DFT results

| Crystal | Symmetry | Case | Method | Remark | Result |
|---|---|---|---|---|---|
| Ba5Al5Si | P-6m2, #187 | neutral vacant Al site (VAl) (3-fold site), 44-atom cell | r2SCAN | - | average nearest-neighbor outward relaxation at the defect site -0.069 Å; maximum host-atom displacement 0.349 Å |
| thoreaulite (Ta2SnO6) | - | Nb atom occupying a Sn lattice site (NbSn), 1 in 4 | MGGAC | - | net μ_spin per cell 2.994 μB; largest local spin magnetic moment μ_spin 1.918 μB |
| rock salt ZrN | - | Pt atom occupying a Zr lattice site (PtZr), 1 in 27 | HSE06 | - | density of states N(E) averaged over approximately EF ± 0.4 eV 0.229 states/eV per atom |
| Cs2PdS2 | Immm, #71 | Cl atom occupying a S lattice site (ClS), 1 in 14 | HSE06 | - | substitution energy -0.14 eV |
| SrSc2O4 | Fd-3m, #227 | neutral vacant Sr site (VSr), 56-atom cell | PBEsol | - | net μ_spin per cell 2 μB; largest local spin magnetic moment μ_spin 0.355 μB |
| CaSn2Te3 | P-3m1, #164 | (11-20) facet, 8.9 Å film | r2SCAN | - | EA 3.28 eV |
| HfSnO4 | Pmn2_1, #31 | - | r2SCAN | - | cell length a 3.204 Å; b lattice parameter 9.588 Å; lattice parameter c 4.797 Å |
| ZnPo | F-43m | neutral Po vacancy, 32-atom cell, Zn-rich | r²SCAN+rVV10 | doubtful | formation energy 2.43 eV |
| Zr4PtGa | I422, #97 | Ta atom occupying a Zr lattice site (TaZr), 1 in 16 | r2SCAN | - | substitution energy 0.71 eV |
| Hf2In4Ga | P4/mbm, #127 | (100) facet, 15.0 Å film | PBEsol | - | γ_surf 1.47 J/m2 |
| Sr2ScRuO6 | R-3, #148 | neutral interstitial Li atom (Li_i), 30-atom cell | HSEsol | not the ground state | computed widest band gap in the vicinity of the Fermi level 1.015 eV; net μ_spin per cell 8 μB; largest local spin magnetic moment μ_spin 1.725 μB |
| ScGe2Sb3Te8 | Cm, #8 | two-dimensional (2D) nanosheet, 1 layer | r²SCAN+rVV10 | doubtful | valence band maximum below the vacuum level 4.71 eV |